Computed values

At the RPBE level, a free-standing 2D crystal of GeSe (remark: doubtful: it relaxed to a cell whose proportions differ from the given one's by over 8%) shows a lowest ω_opt(Γ) (< 0 if imaginary) of 54.54 cm-1.
According to GGA-PBEsol, tetragonal MgPbO2 (P4/nmm, no. 129) (-0.8% uniaxial strain along [001]) has a lowest ω_opt(Γ) (< 0 if imaginary) of -100.3 cm-1 and an average high-frequency dielectric constant of 4.472.
At the PET-MAD-S 1.6 (machine-learned potential) level, orthorhombic Pt3Cu (Pmmm, no. 47) (at 2.5 GPa) shows a lowest ω_opt(Γ) (< 0 if imaginary) of 77.03 cm-1.
At the MACE-MPA-0 (machine-learned potential) level, monoclinic ZrTiMoSi6 (P2, no. 3) shows a lowest ω_opt(Γ) (< 0 if imaginary) of 148.1 cm-1.